Computed values

PBEsol ΔSCF on r2SCAN+rVV10 geometries predicts that an F atom (bonded to Al of the surface; one of 2 alike) of reacted XeF2 (split into Xe (with no bond to the surface) and 2 × F (on Al)) on bare (111)-oriented aluminum surface (adsorbed at a surface density of 0.91 × 10¹⁴ per cm²) (remark: not checked against measurements; other products may be lower) has a F 1s BE shift (after adding the work function of the surface without adsorbates, reference: F attached to Xe in XeF$_{2}$ vapor) of -3.45 eV.